At the r2SCAN+SOC level, electrons in monticellite (CaMgSiO4) [Pnma] shows a highest power factor over relaxation time (300 K) of 2.8 ×10¹⁰ W/(m K² s), a highest power factor over relaxation time (600 K) of 7.9 ×10¹⁰ W/(m K² s) and a highest power factor over relaxation time (900 K) of 14 ×10¹⁰ W/(m K² s).